Al₅MnNi₂ (I4/mmm); MACE-MPA-0 (machine-learned potential); elastic modulus C44 76.78 GPa; Poisson's ratio (Voigt–Reuss–Hill average) 0.278; aggregate compressional wave velocity VP 6.338 km s⁻¹; transverse elastic wave velocity in the polycrystal 3.515 km s⁻¹; Debye temperature from elastic constants 491.9 K
Mo₄N₄Ta (I4/m); r²SCAN+SOC; formation energy -0.5 eV/atom
Pb2MnWO6 (C2/m); r2SCAN; electron effective mass 0.80 mₑ
AgCu3Zn4 (P4/mmm), -1.5% uniaxial strain along [001]; PBEsol; V/N 13 Å³ per atom
Cu₇Ir (P4/mmm); PBEsol; calculated VBM–CBM gap 0.0 eV
Cu5Zn2Ga (I4/mmm); MACE-MPA-0 (machine-learned potential); frequency of the lowest Γ-point optical mode (negative values denote imaginary frequencies) 109.4 cm-1
GaPdS₈W₄ (F-43m); PBEsol; compression modulus 137 GPa
rhombohedral potassium niobium oxide, -4.5% equibiaxial strain in (11-20), other strain components zero; WC; strain energy 72.72 meV/atom; direction-averaged in-plane stress σip (positive for tension) -23.52 GPa
BaCu3O4 (Cmmm), -0.75% uniaxial strain along [100]; r2SCAN (remark: doubtful: the run may have ended in a false, metastable or unconverged electronic or spin state); DOS within ~0.2 eV of EF 0.377 states/eV per atom; highest spin magnetic moment among all atomic sites 0.000 Bohr magnetons; strain energy 41.87 meV/atom; tension-positive uniaxial stress -0.940 GPa
CoNb₆Rh (Pm-3); PBEsol; DOS within ~0.2 eV of EF 0.848 states/eV per atom
CeInOSe2 (P4/nmm); PBEsol; calculated density 6.793 g/cc; nearest-neighbor distance averaged over all atoms 2.565 Å; lattice parameter along the a axis 3.951 Å; c-axis lattice parameter 13.44 Å; mean Ce-site bond distance (CN = 4) 2.326 Å
MoNb₇ (P4/mmm), ε_biax = +1.5% in the (110) plane; MS-B86bl; DOS within ~0.2 eV of EF 1.305 states/eV per atom
CsF₆LiZr (P-31c); LDA (remark: doubtful: it includes the strain energy of another functional's geometry); formation energy -3.6 eV/atom
Ga₂Rh (P4/mmm); LDA; DOS within ~0.2 eV of EF 0.457 states/eV per atom; average Fermi velocity 6.940 10⁵ m/s
wolfram (W) (Pm-3n), +1% strain applied along the [111] axis; LAK; calculated VBM–CBM gap 0.0 eV [experimental value: unstrained W (β, Pm-3n): band gap 0 eV (a metal, no gap)]
Ag4Al3 (I4mm), +2.4% biaxial strain in the (001) plane, other dimensions held; mBEEF (remark: doubtful); DOS within ~0.2 eV of EF 0.395 states/eV per atom
hexagonal strontium nickelate, pressure: 6 GPa; r2SCAN; electron effective mass 1.27 mₑ
Se₈Ti₃Zr (R-3m); r²SCAN+rVV10; DOS within ~0.4 eV of EF 0.218 states/eV per atom
AlGaSe₂Te (R3m), pressure: 8 GPa; r²SCAN+D3(BJ); lattice parameter along the a axis 3.633 Å; c-axis lattice parameter 53.49 Å; calculated density 6.229 g/cc; nearest-neighbor distance averaged over all atoms 2.547 Å; mean Al-site bond distance (CN = 6) 2.593 Å
Ti2GaC (R3m), -2% uniaxial strain along [1-100]; r2SCAN; DOS within ~0.2 eV of EF 0.298 states/eV per atom; average Fermi velocity 4.667 10⁵ m/s; strain energy 5.287 meV/atom; tension-positive uniaxial stress -6.201 GPa
Mn4CoGe (Cmmm); HSE06 (remark: doubtful); V/N 16 Å³ per atom
H₂O₃V (C2/c), spins antiparallel between neighbouring (001) planes; r²SCAN+D3(BJ); highest spin magnetic moment among all atomic sites 1.019 Bohr magnetons; ΔE with respect to the FM-initialized state -2.91 meV per V atom
BrGa₂I (C2/m), ε_biax = -0.8% in the (001) plane; HSE06+D3; lattice parameter along the a axis 8.853 Å; unit-cell edge length b 4.584 Å; c-axis lattice parameter 14.42 Å; calculated density 4.054 g/cc; nearest-neighbor distance averaged over all atoms 2.552 Å; shortest bond length from Br to its first coordination sphere 2.557 Å
Bi₂GeHg (I-42d); PBEsol; DOS within ~0.2 eV of EF 0.187 states/eV per atom